Task: estimate the DFT-r2SCAN result for charge-compensated Al-doped tetragonal HfO2 (P42/nmc) with Al on 12.5% of cation sites and vacancies on 3.12% of O sites (clamped to the polar phase's (001) plane at -2% biaxial strain, in its own lowest orientation, one quasi-random Hf28Al4O62 cell) (remark: not checked against measurements; the tetragonal cell is distorted, and is tetragonal only on average).
Answer: average high-frequency dielectric constant ε∞ 4.44

Q: What does PBEsol + Boltzmann transport give for TiRe in Pm-3m (remark: the same calculation in r2SCAN missed its lab check)?
A: The phonon-limited electron mean free path at 295 K, calculated as ρλ divided by the phonon-limited resistivity is 11.6 nm and the current-weighted mean electron scattering length λ_mfp at 295 K is 12.7 nm.

Task: estimate the transition-state theory on rev-vdW-DF2//r2SCAN+rVV10 result for the etch step (*O)Si(OH)3 + H2O(g) + H2O(g) → *OH + H2O(g) + Si(OH)4(g) (H2O breaking the last Si-O back bond, with a second H2O as the proton's relay; once the site has reacted with 1 H2O) on OH-terminated α-quartz SiO2(0001) (geminal silanols, 9.7 OH/nm²) (1.44 nm² cell) (remark: r2SCAN+rVV10 missed its lab check on barriers; a higher saddle may lie on the way; the products lie above the transition state).
Answer: log₁₀ of the surface reaction rate constant k (s⁻¹) from the adsorbed state at 25 °C -23.3, log₁₀ of the surface reaction rate constant k (s⁻¹) from the adsorbed state at 250 °C -8.5 and log₁₀ of the surface reaction rate constant k (s⁻¹) from the adsorbed state at 600 °C -0.7

Task: estimate the r2SCAN+rVV10 result for the ligand transfer F* + BCl3 → Cl* + BFCl2, which hands Cl to a top In atom (originally bonded to 3 O and 3 F) on fluorinated bixbyite In2O3(111), with 3.4 F per nm² (1.78 nm² cell) (remark: not checked against measurements).
Answer: binding energy of the reactant on the surface before reaction (negative if bound) -1.83 eV, reaction energy from the separated reactants to the separated products -0.99 eV, final-state energy before desorption, relative to the separated reactants -1.21 eV and reaction energy of the product desorption step 0.22 eV

Task: estimate the HSE06 on r2SCAN geometries result for an O atom (bonded to 1 In and 3 Zn; 3.05 Å from the defect) at an O vacancy (charge +2; the missing O was bonded to 1 In and 3 Zn; nearest metals Zn at 1.9 Å, In at 2.6 Å, Zn at 2.7 Å, Zn at 2.7 Å and Zn at 3.1 Å) in amorphous indium zinc oxide with an atomic In:Zn ratio of 1:3 (remark: such values missed their lab check; a learned potential made the glass).
Answer: C_Q (e²qQ/h) of ¹⁷O -2.10 MHz

Q: What does r2SCAN with half a core hole give for an O atom (neighbours Ga at 1.80 Å (which has 4 O), In at 2.11 Å (5 O), In at 2.17 Å (5 O); 1.6 Å from the defect) at an O vacancy (charge +2; the missing O was bonded to 2 In, 1 Ga and 1 Zn; nearest metals Zn at 2.0 Å, Ga at 2.4 Å, In at 2.4 Å, In at 2.4 Å and Zn at 3.2 Å) in a-InGaZnO (In:Ga:Zn = 2:1:2) (remark: such values missed their lab check; a learned potential made the glass; includes a lasting rearrangement of the glass)?
A: The chemical shift of the O K absorption edge onset vs. the same atom with the defect absent is 0.03 eV and the defect-induced shift of the same atom's O K-edge absorption centroid is -0.12 eV.

Q: What does LDA on r2SCAN+rVV10 geometries give for a free-standing (011) slab of monoclinic (P21/c) HfO2 with 8 cation layers (1×2 cell, bare) (remark: not checked against measurements)?
A: The surface energy γ (mean of both faces) is 1.83 J m-2, the energy with respect to the bulk monoclinic (P21/c) phase is 532.9 meV per cation and the abs(E_vac(top face) − E_vac(bottom face)) is 0.00 eV.

Task: estimate the ωB97M-V/C-PCM//B3LYP-D4 result for Y-O bond breaking by H3PO4(aq) in Y2O3 modeled as an Y(OH)2(H2O)-OY(OH)2(H2O) cluster (3 further explicit waters, etchant at 1 mol/L, a path on which the metal first binds the new group) (remark: this method missed its lab check; the metal has fewer neighbors than in many solids, so may react far more easily than its film; the metal may hold too few waters; ωB97M-V's barriers on metals are below measured ones; forms with a further bridge, which can be much lower, were left out).
Answer: effective activation Gibbs energy at 25 °C (maximum rise above the lowest preceding minimum, reactants included) 71.0 kJ mol⁻¹ and log10 of the Eyring rate constant per bond (s⁻¹) at 25 °C and 1 M etchant 0.4